DFT results

When the Co-In-Zn compound Co4InZn [P-6m2, hexagonal] is calculated with DFT-LDA, the density is 9.604 g/cm³, the mean distance to the nearest neighbour is 2.348 Å, the lattice constant a is 4.130 Å, the lattice constant c is 4.868 Å and the mean distance from the Zn site to its 11 nearest neighbours is 2.534 Å.
When the Ta-Nb-Sn compound Ta3Nb3Sn2 [Pmm2, orthorhombic] is calculated with GGA-PBEsol, the density is 12.09 g/cm³, the mean distance to the nearest neighbour is 2.667 Å, the lattice constant a is 5.201 Å, the lattice constant b is 5.321 Å, the lattice constant c is 5.257 Å and the mean distance from the Sn site to its 12 nearest neighbours is 2.940 Å.